Computed values

The (110) surface of Cu₄OSe (P-43m, No. 215) (13.2-Å-thick slab) was studied in DFT-PBEsol, where its electron affinity equals 4.8 eV.
A 2D sheet of 2H-WTe₂ (P6₃/mmc, No. 194) (1L nanosheet) was studied in DFT (LDA), where its electron affinity equals 3.7 eV.
Hg₃Zn₂Se₂Te₃ (R3m, No. 160) was studied in DFT-PBE, where its volume equals 31 Å³ per atom.
The (100) surface of tetragonal ZrO₂ (5.4-Å-thick slab) was studied in DFT-PBE, where its ionization potential equals 5.0 eV.
Within DFT-PBEsol, the point defect Bi_Ni in Ni₄TiSiO₈ (F-43m, No. 216) (substituted fraction x = 1/8) is found to have a net spin moment of the cell of 13 μB and a largest spin moment on one atom of 1.505 μB.
Within WC, the point defect V_Ge× in GeSi₂O₆ (C2, No. 5) (36-atom simulation cell, with respect to the elemental phases) (remark: doubtful: it includes the strain energy of another functional's geometry) is found to have a formation energy of 12.2 eV.
The point defect V_Tl× in TlScS₂ (P6₃/mmc, No. 194) (32-atom supercell at +1% (0001) epitaxial strain) was studied in DFT-PBEsol, where its mean outward shift of the defect site's first shell of neighbours equals 0.040 Å and its largest shift of a host atom equals 0.043 Å.
Within DFT-PBE, the (11-20) surface of GaInN2 (R-3m) (4.8 Å film) is found to have a work function of 4.7 eV.
The (11-20) surface of Al2AsBi (P3m1) (6.4 Å film) was studied in B3LYP, where its calculated smallest direct gap equals 1.622 eV.
Within DFT-PBEsol, the (010) surface of Ga₂AlAs₃ (Imm2, No. 44) (18.1-Å-thick slab) is found to have an electron affinity of 4.3 eV.
RbAlO₂ (Pna2₁, No. 33) was studied in SevenNet-0 (machine-learned potential) (remark: without LO-TO splitting), where its highest zone-center phonon frequency equals 889 cm⁻¹.
The (100) surface of KLaTiO₄ (P4/nmm, No. 129) (7.6-Å-thick slab) was studied in hybrid DFT (HSE06), where its ionization potential equals 5.4 eV.